compound; symmetry; case; method; result
Bi₂₀Se₃; R-3m, no. 166; -; r²SCAN+D4; "crystallographic density D_x 9.29 g/cm3; E_compound − E_competing phases 7 meV atom⁻¹; total density of states (TDOS) at E_F 0.09 per eV per atom"
Ba4Hf3O8(O2)2; C2/c; -; r²SCAN+rVV10; calculated band gap 3.4 eV
NaLu₆Pt₇; R-3, no. 148; (41-50) facet; r2SCAN; surface energy per unit area 1.2 J/m^2
Zr₉Ta₃Pd₃₂Al₁₄; Cmm2, no. 35; C interstitial; r2SCAN; "C–host binding energy for a single guest atom 2.14 eV; effective volume of one added carbon atom 0.9 Å3; Δμ_tot of the cell upon incorporation of a single C atom 0.00 μ_B"